Calculated properties

## Co₄Ni in C2/m, (100) slab, slab thickness = 3.5 Å
MEAM (force field) results
surface energy σ: 1.91 J m⁻²

## AgAs₂LiRa in I-4m2, Pb replacing As (Pb_As), 1 of 10 replaced
r2SCAN results
density of states within about 0.4 eV of the Fermi energy: 0.184 states/eV per atom

## CoNi5 in P-6m2, (11-20) surface, 4.9 Å film
MEAM (force field) results
surface energy σ: 1.99 J m⁻²

## As₂BaO₆ in C2/c
HSE06 results
lattice constant a: 7.384 angstrom
b-axis length: 17.83 angstrom
length of lattice vector c: 4.993 angstrom

## Al2SiS in I-42d
HSE06 results
calculated Eg^dir: 2.146 eV
hole effective mass (harmonic mean over directions): 0.580 m₀

## NbW3Se5Te3 in P1
optB88-vdW results
density of states within about 0.4 eV of the Fermi energy: 0.457 states/eV per atom

## HfTa5Ag2 in P-4m2
r²SCAN+SOC results
remark: doubtful: it includes the strain energy of another functional's geometry
ΔEf: 0.23 eV atom⁻¹

## OZr₂ in P4₂/mnm, (001) slab, slab thickness = 6.5 Å
r²SCAN+D3(BJ)-ATM results
calculated Eg: 0.00 eV